Computed values

DFT-r2SCAN gives lithium diffusion via vacancies in cubic trimolybdenum silicide (space group Pm-3n, no. 223) (on the Mo sublattice, in a pair with one Mo vacancy) (remark: this method missed its lab check) an activation energy of diffusion at a fixed vacancy concentration of 2.28 eV. PBE0-D3(BJ)/SMD//B3LYP-D4 gives the aqueous-phase hydrolysis of the In-P linkage by water in the In(OH)<sub>2</sub>(H<sub>2</sub>O)-PH<sub>2</sub> cluster representing InP (hydrolytic cleavage in neat water with 3 additional explicit waters) (remark: this method missed its lab check; includes the metal's uptake of water; the metal may hold too few waters) a Gibbs energy of the reactant complex relative to the separated reactants (25 °C) of -10.5 kJ/mol. DFT-PBEsol gives the band of the Hf-O stretch of O bonded to Hf and Zr (one mode per cell) at the reacting site before the step O-HfCl3* + H2O → O-HfCl2(OH)* + HCl (earlier: HfCl4 binds at O-H and loses Cl as HCl) on hydroxylated m-ZrO<sub>2</sub>(-111) with 4.5 bridging OH/nm² (1.3 nm² per periodic cell) a mean length of the stretching bonds of 1.896 Å. RPBE on r2SCAN geometries predicts that an interstitial chromium atom in cubic cobalt disilicide (space group Fm-3m, no. 225) (remark: not checked against measurements) has a solution energy (against bulk Cr) of -0.45 eV. DD-PBE0 predicts that Cl on O's site in amorphous In-Ga-Zn oxide (In:Ga:Zn = 5:1:3) (mean over sites) (remark: a learned potential made the glass; not checked against measurements; a lower hop is often missed; one hop doesn't show how mobile it is) has a lowest single-hop barrier (charge +1, Cl moves to another place) of 1.26 eV. HSE06 on r2SCAN geometries gives an In atom (bonded to 6 O at 2.10 to 2.34 Å) in non-crystalline In–Ga–Zn oxide with [In]:[Ga]:[Zn] = 3:2:1 (non-defective cell, melt-quench realization 5) (remark: such values missed their lab check, which had only other elements; a learned potential made the glass) a quadrupole coupling C_Q of ¹¹⁵In of 216 MHz. DFT-r2SCAN gives diffusion of the pair of substitutional B and a vacancy on Si sites along the coincidence interface of tetragonal WSi2(110) with Ti-terminated TiN(111) (coincidence-site match of 4:9 surface cells, θ = 0.2°, TiN strain 1.2%, 0.4%) (remark: this method missed its lab check; an idealized interface) a segregation energy from the same defect in bulk WSi2 (negative if bound) of -1.39 eV. DFT-HSE06 predicts that wurtzite GaN with Ca on 4.17% of the cation sites and Sn on 4.17% of the cation sites (stress-free, one quasi-random Ga44Ca2Sn2N48 cell) (remark: this method missed its lab check) has a calculated band gap (counting any defect levels) of 2.9 eV. HSE06 (partly with r2SCAN force constants) + T-matrix and Boltzmann transport predicts that a vanadium dopant on a zinc site in rhombohedral IGZO (space group R3m, no. 160) (modeled as ordered, net defect charge +1 e, 2S = 2, defects at 1 × 10²⁶ m⁻³, scattering by free carriers omitted) (remark: the same calculation in r2SCAN missed its lab check on dopants that give free carriers; leaves out scattering by the defect's spin or reorientation; the real, disordered material conducts heat much less well) has a mean phonon-defect scattering rate from the mass change alone (0.5 THz) of 0.00024 ns⁻¹, a mean phonon-defect scattering rate from the mass change alone (1 THz) of 0.0041 ns⁻¹, a mean phonon-defect scattering rate from the mass change alone (1.5 THz) of 0.024 ns⁻¹, a mean phonon-defect scattering rate from the mass change alone (2 THz) of 0.087 ns⁻¹, a mean phonon-defect scattering rate from the mass change alone (3 THz) of 1.0 ns⁻¹ and a mean phonon-defect scattering rate from the mass change alone (4 THz) of 4.5 ns⁻¹. DD-r2SCAN predicts that an osmium dopant on an indium site in bixbyite diindium trioxide (space group Ia-3, no. 206) (indium site having 6 oxygen neighbours, mean distance 2.18 Å, excess of spin-up over spin-down worth 2 μB at charge +3 and 3 μB at charge +2, charge +3 relaxed to a metastable form) (remark: such barriers missed their lab check, and real ones can be far lower) has a Marcus capture barrier (electron capture at charge +3) of 1.23 eV. ωB97M-V/SMD//B3LYP-D4 predicts that the second transition state in the aqueous oxidation of the Si-Si bond of Si(OH)3-Si(SiH3)(GeH3)2 (a cluster model of SiGe) by HO2⁻ (3 further explicit waters, etchant at 1 mol/L, multistep oxidation; at this point: Si-O forms, Si-Si breaks, O-O breaks and H transfer) has a Si-Si Wiberg bond order (bond to the leaving group) of 0.58, an intrinsic atomic orbital charge on the central Si of 1.66 e and an intrinsic atomic orbital charge on the leaving Si of -0.13 e. LC-ωPBE-D3(BJ)/SMD//B3LYP-D4 gives the wet-etch step in which H<sub>3</sub>PO<sub>4</sub> cleaves the Si-O bond of Si(CH<sub>2</sub>CH<sub>2</sub>CF<sub>3</sub>)(OH)<sub>2</sub>-OSiH<sub>3</sub>, a cluster representing a low-κ film or a silane monolayer, in aqueous solution (associative pathway, 3 additional explicit waters, etchant concentration 1 mol/L) (remark: this method missed its lab check; a lower path may exist) a Gibbs energy barrier at 25 °C (largest rise from the reactants or any minimum reached first) of 76.3 kJ/mol and a log10 of the Eyring rate per bond in s⁻¹ (25 °C, 1 mol/L of etchant) of -0.6. r2SCAN+rVV10 gives the band of the O-H stretch of hydrogen-bonded OH bonded to Si (the lower in wavenumber of 2 such; 4 modes per cell) at the reacting site before the step O-H* + HfCl4 → O-HfCl3* + HCl on α-quartz SiO2(0001) with 9.7 geminal silanols per nm² (1.4 nm² cell) (remark: such values missed their lab check in r2SCAN+rVV10) a harmonic wavenumber (intensity-weighted mean) of 3419 cm-1 and a harmonic wavenumber with D in place of H of 2496 cm-1. DFT-r2SCAN gives tantalum hopping between interstitial positions in orthorhombic rhodium monosilicide (space group Pnma, no. 62) (lattice parameters b < a < c) a Bader charge of Ta (in the lowest state) of 1.32 e, a magnetic moment of Ta (in the lowest state) of 0 μB, a relaxation volume (in the lowest state) of 26.3 Å³, a shortest Ta-Rh distance (in the lowest state) of 2.46 Å and a shortest Ta-Si distance (in the lowest state) of 2.53 Å. RPBE predicts that hexagonal indium monophosphide (space group P6<sub>3</sub>mc, no. 186) (wurtzite, (0001)[1-100] shear, all other stress components relaxed) (remark: not checked against measurements) has an engineering shear strain at the peak stress of 31.5 %. PBE0-D3(BJ)/SMD//B3LYP-D4 predicts that the aqueous cleavage of the Si-C bond of Si(OSiH3)(OH)2-CH3 (a cluster model of a low-k organosilicate) by water (helped by NH3) (3 further explicit waters, etchant at 1 mol/L, associative path) (remark: this method missed its lab check) has a Gibbs energy of the reactant complex relative to the separated reactants (25 °C) of 11.2 kJ/mol, a Gibbs energy of the first transition state relative to the separated reactants (Si-O forms and H transfer, 25 °C) of 61.6 kJ/mol, a Gibbs energy of the intermediate relative to the separated reactants (adduct, 25 °C) of 61.1 kJ/mol, a Gibbs energy of the second transition state relative to the separated reactants (Si-C breaks and H transfer, 25 °C) of 148.9 kJ/mol and a Gibbs energy of the product complex relative to the separated reactants (25 °C) of -73.6 kJ/mol. DFT-HSE06 predicts that a regular As-As bond with added H and OH near the interface of Al2O3 on As-terminated In0.5Ga0.5As(001) (at a depth of 1.2 Å in In<sub>0.5</sub>Ga<sub>0.5</sub>As, measured from interface 1 between its upper As-terminated (001) face and Al<sub>2</sub>O<sub>3</sub>) (remark: one site in one model; shallow levels aren't counted; a lower structure may be missing; includes a wider rearrangement of the stack) has a stable charge across the gap of In0.5Ga0.5As of 0.00 e. RPBE//rev-vdW-DF2 gives the reaction C2H2* → 2 CH* on Al-terminated θ-CuAl2(001) precovered with 5.5 N per nm² (slab cell with a surface area of 1.46 nm²) (remark: the barrier may be too high, as the path starts above the reactants' lowest state; the surface itself rearranges; the layer rearranges into a higher form than its reference, and a lower one may exist; any barrier to entering the layer is left out) an energy of the transition state relative to the gas-phase reactant of -0.25 eV. RPBE//rev-vdW-DF2 gives the reaction WCl<sub>5</sub>(gas) + 5/2 HCOOH(gas) ⟶ W(solid) + 5/2 CO<sub>2</sub>(gas) + 5 HCl(gas) (remark: this method missed its lab check, putting depositions too far uphill) an electronic reaction energy of 0.24 eV, a reaction free energy with each gas at 1 bar (200 °C) of -2.54 eV, a reaction free energy with each gas at 1 bar (300 °C) of -3.03 eV and a reaction free energy with each gas at 1 bar (400 °C) of -3.51 eV. harmonic transition-state theory on optB88-vdW//rev-vdW-DF2 predicts that the reaction Ir(cod)(Cp)* + O* → Ir(cyclo[CCHCHCHCH])(cod)* + OH* on Ir(111) (cod: 1,5-cyclooctadiene) (remark: the same calculation in rev-vdW-DF2 missed its lab check on barriers; an adsorbate's ring lies on the surface, and has nearly left its metal; a lower path, on which other bonds change too, may exist; only an estimate, as no saddle converged) has a log10 of the backward rate constant in s⁻¹ (300 °C, per site at unit coverages) of -12.5. RPBE on rescaled r2SCAN geometries gives an isolated 0.65 nm thick (11-20) slab of hexagonal molybdenum monophosphide (space group P-6m2, no. 187) (4 layers of atoms, upper face decorated with ordered nitrogen adatoms at an areal density of 5.6 nm⁻²) (remark: functionals differ widely on its moments) a density of states at the Fermi level (per atom of the conductor) of 1.01 states/(eV atom). DFT-HSE06 predicts that a zirconium dopant on an aluminum site next to a zirconium dopant on an aluminum site in α-aluminum(III) oxide (space group R-3c, no. 167) (charge -1, spin 1/2, about Ci symmetry, nucleus: Al with 6 O at 1.74 to 2.05 Å, 3.33 Å from the atom with the most spin, mean of 2 alike) (remark: the isotropic part lacks core polarization) has an isotropic ²⁷Al hyperfine coupling a of 17.7 MHz and an axial ²⁷Al hyperfine coupling b (A∥ = a + 2b) of 1.07 MHz. r2SCAN+rVV10//rev-vdW-DF2 gives the reaction cyclo[CH2CH2CH2CH2CH2]* → cyclo[CH2CH2CH2CH2CH]* + H* on Si/Ti-terminated Ti5Si3(0001) (remark: the same calculation in rev-vdW-DF2 missed its lab check; run without spin, with rev-vdW-DF2's change with spin added; the program warned about an electronic state) an activation barrier from the adsorbed reactant of 0.28 eV and an energy of the transition state relative to the gas-phase reactant of -0.45 eV. TASK predicts that oxygen vacancy near the a-HfO<sub>2</sub>/a-InGaZnO<sub>4</sub> interface (0.8 Å from interface 1 on the amorphous InGaZnO<sub>4</sub> side) (remark: one site in one model; one charge is only metastable; the glass itself may hold the carrier; a nearby site is lower; a lower state of another sort isn't counted; includes a wider rearrangement of the stack; a lower structure may be missing; the same calculation in HSE06 missed its lab check) has a transition level above valence band of amorphous InGaZnO4 (+2/0) of 2.48 eV. r2SCAN molecular dynamics gives one impact of a neutral 25 eV Kr atom on initially clean buckled-dimer Si(100)-p(2×2) with 10.2 Cl atoms added per nm² (0° incidence, line of flight 1.55 Å from Cl located 0.7 Å under the top and 1.81 Å from Cl located 1.9 Å under the top, surface temperature 0 K, depths relative to the host's highest atom, below positive) (remark: one trajectory, not a mean) a kinetic energy of the slab (at 47.2 fs) of 5.38 eV, a kinetic energy of the slab (at 58.9 fs) of 7.57 eV, a kinetic energy of the slab (at 126.6 fs) of 6.04 eV, a kinetic energy of the slab (at 258.6 fs) of 7.67 eV, a kinetic energy of the slab (at 393.6 fs) of 6.10 eV and a kinetic energy of the slab (at 516.6 fs) of 6.36 eV. CCSD(T) with measured sublimation enthalpies gives the reaction Ru(acac)2(CO)2(g) → Ru(s) + 3 C2H4(g) + 6 CO(g) + H2(g) (acac: acetylacetonate) a reaction enthalpy at 298 K of 5.90 eV. PBEsol on HSE06 geometries gives an indium dopant on a gallium site next to the gallium vacancy in beta-gallium sesquioxide (charge -2, spin 1/2, on the Ga site with 4 O at a mean 1.84 Å and the Ga site with 6 O at a mean 2.00 Å, about Cs symmetry, nucleus: Ga with 4 O at 1.83 to 1.87 Å, 4.29 Å from the atom with the most spin) a quadrupole coupling eQVzz/h of ⁶⁹Ga of 13.7 MHz and a net spin on the atom (in its Voronoi cell) of 0.000 electrons. r2SCAN+rVV10 gives acetic acid adsorbed on GaAs(110), with one OH on each top Ga and one H on each top As (molecularly adsorbed at 0.74 per nm²) (remark: not checked against measurements; the surface is metastable, as it has a lower form) an adsorption energy (negative if bound) of -0.96 eV. r2SCAN ΔSCF on HSE06 geometries predicts that a Hf atom (bonded to 7 O at 2.03 to 2.57 Å; 3.7 Å from the defect's centre; 1.0 Å into the orthorhombic Hf0.5Zr0.5O2 from the interface) at an O vacancy with added 2 H (charge +4; 0.7 Å into the amorphous SiO2 from the interface) in a stack of (100)-oriented orthorhombic Hf<sub>0.5</sub>Zr<sub>0.5</sub>O<sub>2</sub> on amorphous SiO<sub>2</sub> (remark: atoms' shifts narrowly missed their lab check; one small model of the interface; the alloy is an ordered stand-in; the passivant doesn't stay bonded at the defect; the frozen core made Hf's shifts 21% too large in test molecules) has a core-level Hf 4f binding-energy shift (relative to the same atom without the defect) of 1.38 eV. DFT-HSE06 gives Re on Zn's site in wurtzite ZnO (space group P63mc) (net spin 1 μB at charge +4 and 2 μB at charge +3) (remark: an unsure charge correction; such values missed their lab check) a relaxation energy (charge +4, from the geometry of charge +3) of 0.94 eV, a Huang Rhys factor (charge +4, from the geometry of charge +3) of 31, an effective phonon energy (charge +4, along the +4/+3 configuration coordinate) of 26 meV, a relaxation energy (charge +3, from the geometry of charge +4) of 1.04 eV, a Huang Rhys factor (charge +3, from the geometry of charge +4) of 33 and an effective phonon energy (charge +3, along the +4/+3 configuration coordinate) of 28 meV. transition-state theory on HSE06-D3(BJ)//r2SCAN+rVV10 gives the reaction SiHCl3(g) → SiCl3* + H* (dissociative adsorption; SiCl3 goes to the Sn atom and H to the Ge atom) at the two atoms of one dimer (bare Ge and bare Sn) on otherwise H-terminated Ge(001)-(2×1) (in-plane supercell area 2.56 nm²) (remark: r2SCAN+rVV10 missed its lab check on barriers) a log10 of the rate of crossing the barrier in s⁻¹ (from the gas at 1 Torr, per free site, 300 °C) of -1.4, a log10 of the rate of crossing the barrier in s⁻¹ (from the gas at 1 Torr, per free site, 400 °C) of -1.0, a log10 of the rate of crossing the barrier in s⁻¹ (from the gas at 1 Torr, per free site, 500 °C) of -0.7, a log10 of the rate constant of crossing the barrier in s⁻¹ (from the adsorbed state, 300 °C) of 4.5, a log10 of the rate constant of crossing the barrier in s⁻¹ (from the adsorbed state, 400 °C) of 5.6 and a log10 of the rate constant of crossing the barrier in s⁻¹ (from the adsorbed state, 500 °C) of 6.4. PBEsol at r2SCAN's lattice gives a carbon-on-silicon antisite defect next to a phosphorus dopant on a silicon site in zinc-blende carborundum (3C polytype, charge state +1, point group Cs) a mean distance from C to 4 C neighbours (for the defect's C) of 1.665 Å and a mean distance from P to 4 C neighbours (for the defect's P) of 1.836 Å.